low-density a-InGaZnO4 (ρ = 5.53 g/cm³), O atom (neighbours Ga at 1.82 Å (which has 4 O), In at 2.13 Å (3 O), In at 2.20 Å (6 O); 2.95 Å from the defect) at an O vacancy holding one H (charge -1; as H on metal; the missing O was bonded to 2 In and 1 Zn; nearest metals Zn at 1.7 Å, In at 1.7 Å, In at 2.3 Å, Zn at 3.2 Å and In at 3.3 Å) by LAK ΔSCF on r2SCAN geometries (remark: not checked against measurements; a learned potential made the glass; metals trap two of the electrons, and in HSE06 such forms are almost never as stable as charge +1; without the cell's charged background, about 0.2 eV higher per unit of positive charge) → core-level O 1s binding-energy shift (relative to its element's mean in the defect-free film) -0.32 eV